Computed values

Cl-terminated Si(100)-(2×1) with 6.8 Cl per nm² replaced by F, one impact of a neutral 25 eV Ar atom, impinging along the normal, aimed 0.1 Å from the highest Si, with the line 0.59 Å from an F atom 1.5 Å over the top and 0.10 Å from an Si atom in the top level, surface at 0 K, depths below the host's highest atom (above it negative) by r2SCAN molecular dynamics (remark: one trajectory, not a mean) → ΔE_pot(t = 63.8 fs) 8.29 eV, ΔE_pot(t = 104.9 fs) 12.53 eV, ΔE_pot(t = 146.2 fs) 17.10 eV, ΔE_pot(t = 215.2 fs) 14.19 eV, ΔE_pot(t = 248.2 fs) 13.57 eV, ΔE_pot(t = 290.2 fs) 10.19 eV
otherwise clean Ge (001)-2×1 surface with −3.0% in-plane lattice strain, reaction SiH2Cl* → SiH2* + Cl* (decomposition of an adsorbed fragment; the group's Cl moves to a surface Ge atom that is three or more bonds from its site, and its Si atom bonds to a surface Ge atom that is two bonds from its site) at the two atoms of one dimer (Ge-SiH2Cl and Ge-Cl), 2.41 nm² surface cell by r2SCAN+rVV10 (remark: not checked against measurements; a state with two lone dangling bonds may have a lower, spin-polarized form; other bonds change too; the reference surface relaxed to a lower form) → reaction energy, E(products) − E(reactants) 0.50 eV
bare Ti(0001), ordered monolayer of the phosphonic acid C10H6F17O3P (R-PO(OH)2 → RPO3H* + ½ H2, R = 1H,1H,2H,2H-perfluorodecyl) by BEEF-vdW on rev-vdW-DF2 geometries (remark: not checked against measurements; r2SCAN+rVV10's magnetism here may be an artefact; a small difference, which magnifies errors; at one density or more, a packing with broken molecules is lower, so the layer may not last; at one density or more, without spin, though the layer may be magnetic; at one density or more, a packing that reacted further is lower, so the layer may not last) → reaction energy per additional molecule as coverage goes from 2.69 to 3.37 nm⁻² (negative if favourable) -4.3 eV
CH₃CH₂I* → CH₃CHI* + H* on Ru(0001) precovered with 5.9 CH₃/nm², surface cell area 1.02 nm² by harmonic transition-state theory on rev-vdW-DF2 (remark: this method missed its lab check on clean surfaces' barriers; an adsorbed state may be short-lived; the barrier may be too high, as the path starts above the reactants' lowest state) → log10(k_rev/s⁻¹) at 300 °C, per site at unit coverages 7.1
interstitial O at the 104° (2 3̄ 5)/(1̄ 0 1̄) asymmetric grain boundary in MnP-type NiSi, position 80 in the MLIP stability order of 156 sites (most stable = 1), coverage of 0.79 solute atoms per nm² by r²SCAN (remark: not checked against measurements; may depend on the cell's size) → solute segregation energy with respect to its preferred site in bulk NiSi (negative = favourable) -0.34 eV
the intermediate in the aqueous cleavage of the Ga-As bond of Ga(OH)2(H2O)-AsH2 (a cluster model of GaAs) by water, 4 further explicit waters, in pure water, hydrolysis; at this point: with the bond whole and no new group other than water on the metal by B3LYP-D4/C-PCM → length of the Ga–As bond to the leaving group 2.974 Å
the gas-phase protolysis WO(CH3O)Cl3 + CH3OH → WO(CH3O)2Cl2 + HCl by PBE0-D3(BJ)//ωB97X-D3(BJ) (remark: the same calculation in ωB97M-V missed its lab check on activation energies) → singlet TS enthalpy relative to isolated reactants (T = 298 K) -12.3 kJ/mol
AlN, layered hexagonal, buckling suppressed by constraint, cation-site dopants Ca (16.7%) and Ti (16.7%), on a wurtzite-phase (0001) template at 0% epitaxial strain, single quasirandom Al₃₂Ca₈Ti₈N₄₈ supercell by r2SCAN+rVV10 → effective coordination number of Al 3.5, mean interatomic distance from Al to its bonded neighbors 1.852 Å, effective coordination number of Ca 4.6, mean interatomic distance from Ca to its bonded neighbors 2.191 Å, effective coordination number of Ti 3.8, mean interatomic distance from Ti to its bonded neighbors 1.909 Å